DFT results

a mean-field microkinetic model on rev-vdW-DF2 (worse than guessing on published processes) predicts that Ir thermal ALD on Ir(111) with Ir(CH2CHCH2)3 as the precursor and O3 as the co-reactant (doses: 10 Pa for 2 s then 100 Pa for 10 s, with 5 s purges) (remark: this model missed its lab check; the precursor already loosens a ligand as it lands; the model has no sink for the precursor's carbon, so any that stays limits growth; saturation is unsure, as dense layers rebuild the surface; unlimited, CVD-like growth from an endless supply of gas, with solid C favoured) has a net number of Ir atoms deposited per unit area per cycle at 400 °C of 0.21 atoms/nm².